Computed values

[DFT (r2SCAN)] amorphous Ga-Zn mixed oxide with a molar Ga-to-Zn ratio of 1:5, O atom (bonded to 1 Ga and 2 Zn; 3.17 Å from the defect) at an O vacancy holding one H (charge -1; as H on metal; the missing O was bonded to 4 Zn; nearest metals Zn at 1.6 Å, Zn at 1.8 Å, Zn at 1.8 Å, Zn at 2.5 Å and Zn at 3.4 Å) (remark: such values missed their lab check; a learned potential made the glass; metals trap two of the electrons, and in HSE06 such forms are almost never as stable as charge +1): oxygen-17 quadrupolar coupling C_Q = 5.66 MHz, EFG asymmetry parameter η = 0.39